DFT results

Within GGA-PBEsol, WHfCSi (space group #160) (-3% biaxial strain in the (0001) plane) is found to have a lattice parameter a of 3.098 angstrom, a cell parameter along the c axis of 19.74 angstrom, a density of 12.22 g/cm3, a ⟨d_NN⟩ of 2.268 angstrom, a minimum first-shell distance around W of 2.110 angstrom and a longest W bond length in the first coordination shell of 2.110 angstrom. ZrPtS2Se2 (space group Pm) was studied in PBE+D3(BJ), where its formation energy from the elements equals -0.89 eV/atom. Ni7Pd (space group Fm-3m) was studied in MACE-MPA-0 (machine-learned potential), where its lowest optical-branch frequency at the BZ center (negative for an imaginary mode) equals 114.9 cm-1. Within PET-OMat-S+D3(BJ) (machine-learned potential), WS₂ (space group #194) is found to have a lowest optical-branch frequency at the BZ center (negative for an imaginary mode) of 22.69 cm-1. Si₂GeO₆ (space group #21) (+2% uniaxial strain along [100]) was studied in rigid-ion Morse (force field), where its average volume per atom equals 15.0 Å3/atom. Within GGA-PBE, D022 Al₃Nb (space group #139) (remark: doubtful) is found to have a product of resistivity and electron mean free path along the c direction of 62.10 10⁻¹⁶ Ω m². Within vdW-DF-cx, SnSb (space group #191) is found to have a formation energy from the elements of 0.02 eV/atom. Within PET-MAD-S 1.6 (machine-learned potential), rutile GeO₂ (-0.5% biaxial strain in the (001) plane) is found to have an elastic strain energy of 0.566 meV/atom and an average in-plane stress (tensile positive) of -1.972 GPa. Al₃Rh (space group #221) (+2% uniaxial strain along [111], other dimensions held) was studied in GGA-PBEsol, where its ⟨d_NN⟩ equals 2.724 angstrom, its minimum first-shell distance around Rh equals 2.724 angstrom and its longest Rh bond length in the first coordination shell equals 2.760 angstrom. RuGe₂ (space group #225) was studied in GGA-PBEsol, where its DOS within ~0.2 eV of E_F equals 0.802 states/eV per atom and its Fermi-surface average of v_F equals 4.587 10⁵ m/s. Within GGA-PBEsol, a freestanding sheet of Sn₃HfSe₆S₂ is found to have a calculated band gap E_g of 0.26 eV. Cu2Se (space group Cmcm) (on the lattice of Cu2S) was studied in r²SCAN, where its DOS within ~0.2 eV of E_F equals 0.055 states/eV per atom.